Task: estimate the r2SCAN+rVV10 with HSE06 band edges result for the MgSb₂O₆(001)/BaSe₃(001) interface.
Answer: valence offset (film less substrate) -2.36 eV and conduction offset (film less substrate) -0.947 eV

Task: estimate the r2SCAN+rVV10 with HSE06 band edges result for P63mc CdSe(10-10) on Fm-3m PbSe(100), fit 3.
Answer: valence offset (film less substrate) -1.04 eV and conduction offset (film less substrate) 0.103 eV